First-principles data

[HSE06] In on Al's site near the interface of Al2O3 on As-terminated In0.5Ga0.5As(001), 5.1 Å deep in a-Al2O3 from interface 1 (top As-terminated (001) surface of In0.5Ga0.5As), 5-fold O-coordinated site (remark: one site in one model; shallow levels aren't counted): stable charge across the gap of In0.5Ga0.5As = 0.00 e